{"compound": "Sc2Se3", "space_group": "Fddd", "system": "(001) surface, 11.4 Å film", "method": "DFT-PBEsol", "electron affinity [eV]": 4.3}